ZrAu6Ag (C2/m), neutral Zr antisite on the Ag site (Zr_Ag), calculated in a cell of 32 atoms; HISS; density of states within about 0.4 eV of the Fermi energy 0.322 states/eV per atom
Pb2CGe (R3m), (11-20) surface, 8.1 Å film; PBEsol (remark: doubtful: the gap is so narrow that the bands may be crossed or inverted); calculated bandgap energy 0.0 eV
NbSn3S8, neutral Sn vacancy (site 2 of 2) in a sheet, 36-atom cell; r²SCAN; out-of-plane distance between the outermost atoms 3.134 Å; average outward breathing displacement of the defect's nearest neighbours 0.168 Å; maximum host-atom displacement 0.474 Å
Sc3Ni2Ga (P4/mmm), Cu at the Ni position (Cu_Ni), on 1 of 8 sublattice sites; r²SCAN; lattice parameter a 3.203 Å; c 9.790 Å; doped-site bond distance d_avg, averaged over the 8 nearest neighbours 2.771 Å; ΔV_atom/V_atom 0.680 %